Simulation summary

| Crystal | Symmetry | System | Theory | Remark | Result | expt. |
|---|---|---|---|---|---|---|
| Mo3WS8 | - | two-dimensional (2D) nanosheet | GGA-PBE | - | theoretical energy gap 1.67 eV | - |
| Li3Mg3Ag2 | Amm2 | Cd-on-Li substitution (site 1 of 2), 1 of 12 replaced | GGA-PBEsol | - | D(E) averaged from about 0.4 eV below to about 0.4 eV above E_F 0.355 states/eV per atom | - |
| CuSnO2 | P4mm | sheet, 3 layers | PBE+D2 | doubtful | D(E) averaged from about 0.2 eV below to about 0.2 eV above E_F 0.336 states/eV per atom | - |
| β-silicon nitride (0001) surface | - | 4.4 Å slab | HSE06@PBE | - | theoretical energy gap 2.66 eV | bulk Si3N4 (amorphous): band gap 5.0 eV (approximate value) |
| TiSeTe | P3m1 | - | rev-vdW-DF2 | - | D(E) averaged from about 0.2 eV below to about 0.2 eV above E_F 0.380 states/eV per atom; average Fermi velocity 3.391 10⁵ m/s | - |
| KLiTa2O6 | R3 | Ba substituting for K, 1 in 4 | SevenNet-0 (machine-learned potential) | - | ΔE_sub -1.74 eV | - |
| CdZn5O6 | P3m1 | neutral Cd vacancy, 48 atoms/cell | GGA-PBEsol | doubtful: the moment doesn't fit the electron count, so bands are partly filled on this k-mesh | net spin magnetisation per cell 1.594 Bohr magnetons; highest spin moment of any atom 0.431 Bohr magnetons | - |
| BC2As | Pmm2 | neutral C on the B site, 32-atom supercell at +1% equibiaxial strain parallel to (100), pure elements as reservoirs | PET-MAD-S 1.6 (machine-learned potential) | - | defect formation enthalpy ΔH_f 1.96 eV | - |